Compound & Symmetry & System & experiment & Method & Remark & Ionization potential [eV] \\
\hline
claudetite (As$_2$O$_3$) & P2$_1$/c & free-standing 2D crystal, layer count 2 & - & HSE06@PBE & - & 6.86 \\
monoclinic Bi$_3$SbTe$_6$ & Cm & free-standing 2D crystal, thickness 1 layer & - & LDA & - & 5.49 \\
baddeleyite-type HfO$_2$(001) slab & - & film 10.3 angstroms in thickness & - & MS2 & - & 7.22 \\
GaIn$_2$Al$_3$Se$_6$ & - & free-standing 2D crystal & - & HSE03 & doubtful & 6.24 \\
SnO$_2$ & - & (001) slab, ca. 8 Å thick, outermost tin exchanged for hafnium & - & PBE0@PBE & - & 6.79 \\
rhombohedral AlCuTe$_2$(11$\bar{2}$0) slab & R$\bar{3}$m & film 8.0 angstroms in thickness & - & GGA-PBEsol & - & 5.19 \\
orthorhombic GaB$_2$N$_3$(100) slab & Imm2 & film 8.2 angstroms in thickness & - & rSCAN & - & 6.07 \\
trigonal AlGa$_2$P$_2$As(11$\bar{2}$0) slab & P3m1 & film 7.8 angstroms in thickness & - & PBE+D3 & - & 5.26 \\
stishovite (SiO$_2$) & - & (001)-oriented surface, film 5.4 angstroms in thickness & SiO2 (amorphous): ionisation energy 9.4 eV & LDA & - & 8.24 \\
3R-InCuO$_2$(11$\bar{2}$0) slab & - & film 8.4 angstroms in thickness & - & GGA-PBE & - & 4.61 \\
CdCl$_2$ & - & free-standing 2D crystal & - & rev-vdW-DF2 & - & 8.13 \\
MoW2S6 & - & neutral S-on-Mo antisite in a sheet, 36-atom cell & - & r²SCAN & - & 5.47 \\
Li2NbBiO6 & R-3 & (11-20) surface, 10.4 Å film & - & GGA-PBEsol & - & 7.19 \\
tetragonal ordered Sc$_{0.6}$Al$_{0.4}$N(110) slab & I4/mmm & film 8.7 angstroms in thickness & - & GGA-PBE & - & 3.64 \\
chalcopyrite CuGaSe2 & I-42d & (110) surface, 5.9 Å film & - & LDA & - & 5.50 \\
wurtzite CdTe & P63mc & (10-10) surface, 12.1 Å film & CdTe (F-43m): ionisation energy 5.9 eV (photoemission threshold) & PBE+D3 & - & 5.32 \\